compound  space group  method  remark  mixing enthalpy with respect to C2/m In2PSb and C2/m In2PAs [meV/atom]
In6P3SbAs2  #12  r2SCAN meta-GGA  doubtful: the cell and its end members may not have kept one structure  7.312